Simulation summary

CH2CHCH(ads) → C2H2(ads) + CH2(ads) on Ni2Al3(10-11) with Al termination | rev-vdW-DF2 | d_TS(C–C) of the breaking bond: 2.06 Å | modulus of the imaginary harmonic frequency of the transition structure on a rigid slab: 345 cm-1 | q_Bader(ads) at the TS: -3.05 e | zero-point energy correction to the forward activation energy: -0.12 eV